{"compound": "Ge1 N1 Na1", "space_group": "P6₃mc", "method": "DD-RSH-CAM with spin-orbit coupling", "calculated excess of the least direct gap over the band gap by DD-RSH-CAM [eV]": 0.33}
{"compound": "Al6 As7 In1 Te2 Zn2", "space_group": "Cmc2₁", "method": "r2SCAN meta-GGA", "calculated band gap [eV]": 1.94}
{"compound": "Pd3 Rb2 S4", "space_group": "Fmmm", "method": "r2SCAN meta-GGA", "calculated band gap [eV]": 1.35}
{"compound": "zircon-type NbBO₄", "method": "r2SCAN meta-GGA", "density [g/cm³]": 5.23, "energy above competing phases [meV/atom]": -53, "cohesive energy [eV/atom]": 6.80, "expt.": "density = 5.27 g/cm³ (zircon type, X-ray density)"}